YTi$_2$Rh$_2$ (space group I4/mmm), (100) facet, film 4.2 angstroms in thickness by HSE -> workfunction 3.82 eV
La$_5$SiTe$_4$ (space group I4/m), (100) facet, film 10.0 angstroms in thickness by r²SCAN -> average nearest-neighbor distance ⟨d$_{NN}$⟩ 3.065 Å, separation of the film's two opposite outermost atomic planes 9.494 Å, shortest nearest-neighbor distance 2.971 Å
Y$_2$RhSi$_2$ (space group C2/m), (010) facet, film 8.3 angstroms in thickness by WC (remark: doubtful: it includes the strain energy of another functional's geometry) -> surface energy γ 1.91 J/m²
V5Cr4Zn (space group P4/mmm), (110) surface, 6.2 Å film by r²SCAN -> theoretical electronic band gap 0.00 eV
RbInP (space group C2/m), (010) facet, film 4.2 angstroms in thickness by HSE -> surface energy γ 0.41 J/m²
CsFeF3 (space group Pm-3m), neutral Cs vacancy, 35-atom cell, from the pure elements by GGA-PBEsol -> defect formation energy 2.33 eV
AlSiP3 (space group Pnma), (001) surface, 6.1 Å film by r²SCAN -> average nearest-neighbor distance ⟨d$_{NN}$⟩ 2.263 Å, separation of the film's two opposite outermost atomic planes 4.837 Å, shortest nearest-neighbor distance 2.182 Å
GeBiSbTe4 (space group P2), neutral Sb interstitial, 28-atom cell, from the pure elements by DFT-LDA (remark: doubtful: it includes the strain energy of another functional's geometry) -> defect formation energy -0.69 eV
Rb2TlBr3 (space group Immm) by HSE -> cell volume per atom 41.0 Å³/atom
RhPd3 (space group I4/mmm) by GGA-PBEsol -> cell volume per atom 14.3 Å³/atom
RhCu$_4$Al$_5$, (110)-oriented slab, parent-cubic {310} orientation, thickness of about 9 Å, with replacement of the outermost copper by cobalt by HSE -> theoretical electronic band gap 0.00 eV
Hg$_2$SiTe$_4$ (space group I-42m), (101) facet, film 5.6 angstroms in thickness by r2SCAN+rVV10+SOC (remark: doubtful: it includes the strain energy of another functional's geometry) -> surface energy γ 0.22 J/m²